DFT results

polar orthorhombic (Pca21) ZrO₂ with Ti on 6.25% of the cation sites ((111) epitaxial film, -3% biaxial strain, alloy modeled by one Zr₃₀Ti₂O₆₄ SQS) was studied in r2SCAN+rVV10, where its effective coordination number of Ti equals 6.2, its average bond length l_av of Ti equals 2.012 angstrom, its effective coordination number of Zr equals 6.7, its average bond length l_av of Zr equals 2.122 angstrom, its effective coordination number of O equals 3.4 and its average bond length l_av of O equals 2.112 angstrom.